formula  space group  functional  surface energy [J/m²]
orthorhombic Zr$_{2}$Ga$_{3}$(120) slab  Fdd2  r2SCAN meta-GGA  1.6